Calculated properties

At the LDA level, AlAu2GaZr2 [P-4m2] shows a hole eff. mass (directional harmonic avg.) of 0.271 m_e. According to SCAN, a two-dimensional (2D) nanosheet of Bi2SSb2Te5 [Cm] (thickness of 2 layers) has a hole eff. mass (directional harmonic avg.) of 0.346 m_e. At the r2SCAN level, a two-dimensional (2D) nanosheet of O4Sn3Zn [Amm2] (thickness of 2 layers) shows a hole eff. mass (directional harmonic avg.) of 1.004 m_e. According to r2SCAN, AlB2AsPSb [Cm] has a hole eff. mass (directional harmonic avg.) of 0.270 m_e, a shear modulus (VRH average) of 75.97 GPa, an isotropic Young's modulus in the Voigt–Reuss–Hill (VRH) scheme of 182.5 GPa, an enthalpy of mixing ΔH_mix from the P3m1 end members AlB2P2Sb and AlB2As2Sb of 0.844 meV atom⁻¹, an isotropic Poisson ratio (VRH) of 0.201 and an empirical-model Hv of 11.47 GPa. According to r2SCAN, Ga4SSe2Te [Pm] has a hole eff. mass (directional harmonic avg.) of 0.350 m_e. According to PBEsol, Cu2HfRb2Te4 [C222] has a hole eff. mass (directional harmonic avg.) of 0.657 m_e, a shear modulus (VRH average) of 15.22 GPa, an isotropic Young's modulus in the Voigt–Reuss–Hill (VRH) scheme of 38.20 GPa, an isotropic Poisson ratio (VRH) of 0.255, a vL (polycrystal) of 2.785 km/s and a shear sound speed (polycrystalline) of 1.596 km/s. According to r²SCAN+rVV10, W2SeTe3 [P21/m] has a hole eff. mass (directional harmonic avg.) of 1.374 m_e. According to r2SCAN, AgCd2AlSe4 [I-42m] (remark: doubtful) has a hole eff. mass (directional harmonic avg.) of 0.457 m_e. According to r2SCAN, LiCu2SbS4 [Pc] has a hole eff. mass (directional harmonic avg.) of 0.323 m_e. At the r2SCAN level, Cs3I5Rb2 [C2/m] shows a hole eff. mass (directional harmonic avg.) of 1.318 m_e. At the r2SCAN level, Ca5Se4Te [I4/m] shows a hole eff. mass (directional harmonic avg.) of 0.421 m_e. At the HSE06 level, titanium orthosilicate [P6_3mc] (remark: doubtful) shows a hole eff. mass (directional harmonic avg.) of 1.704 m_e. According to WC, Ag3AlO6Sc2 [C2/m] (remark: doubtful) has a hole eff. mass (directional harmonic avg.) of 2.151 m_e. According to r²SCAN+rVV10, Cr2Ga2SSe5 [Cm] has a hole eff. mass (directional harmonic avg.) of 0.586 m_e, a maximum site-projected spin moment of 3.130 μB and an enthalpy of mixing ΔH_mix from the Cmc21 end members CrGaSe3 and CrGaS3 of 5.095 meV atom⁻¹. According to PBEsol+D3(BJ), AsGe2P3Zn2 [C2] has a hole eff. mass (directional harmonic avg.) of 0.169 m_e. According to SOGGA, Cl6Mn2Pb [P-31m] (remark: doubtful) has a hole eff. mass (directional harmonic avg.) of 1.301 m_e. At the HSE06 level, As2Pd4Sb2Zr3 [I-42m] shows a hole eff. mass (directional harmonic avg.) of 0.339 m_e. According to LDA (VWN), a sheet of LaH2I [P-3m1] (1 layer) has a hole eff. mass (directional harmonic avg.) of 1.202 m_e. According to HSE12s, F2HfO6P2 [P-3m1] has a hole eff. mass (directional harmonic avg.) of 2.114 m_e. According to PBEsol, diniobium pentoxide [Pbam] (remark: doubtful) has a hole eff. mass (directional harmonic avg.) of 4.643 m_e. According to rev-vdW-DF2, Al4Ga4S4SeTe3 [P3m1] (remark: doubtful) has a hole eff. mass (directional harmonic avg.) of 0.267 m_e. According to LDA, Cl4In2RbTl [P2/m] (remark: doubtful) has a hole eff. mass (directional harmonic avg.) of 0.371 m_e. At the HSEsol level, SeSr4Te3 [Cmmm] shows a hole eff. mass (directional harmonic avg.) of 0.371 m_e. According to MGGAC, Al2B3Ga2InP8 [P2] has a hole eff. mass (directional harmonic avg.) of 0.321 m_e.